{"compound": "Si3CGe2", "space_group": "I-4m2", "method": "SevenNet-0 (machine-learned potential)", "remark": "doubtful: it relaxed to a cell whose proportions differ from the given one's by over 8%", "V/N [Å³/atom]": 16.8}
{"compound": "Mg2AsI", "space_group": "P3m1", "method": "DFT (PBEsol)", "ΔHf [eV/atom]": -0.82}
{"compound": "AlTi2Hf2N3", "space_group": "P6_3/mmc", "system": "Zr substituting for Hf, 8.33% Zr doping", "method": "r2SCAN meta-GGA", "average DOS within approximately ±0.4 eV of the Fermi level [states/eV per atom]": 0.267}
{"compound": "Sn5Na", "space_group": "P-42_1m", "system": "Cd substituting for Na, 1 in every 4 substituted", "method": "DFT-LDA", "remark": "doubtful: it includes the strain energy of another functional's geometry", "ΔE_sub [eV]": 1.32}